Computed values

Compound, Space group, Case, Method, Remark, Result
Zr2InN, Cmcm, "(001) slab, 4.6-Å-thick slab", HSEsol, doubtful: it includes the strain energy of another functional's geometry, γ_surf 1.46 J/m²
Sc2Pt2Ga, Immm, "(100) slab, 6.3-Å-thick slab", r2SCAN meta-GGA, -, avg. NN distance rNN 2.606 angstrom; film thickness measured between the outermost atomic centers 4.287 angstrom; smallest interatomic separation 2.521 angstrom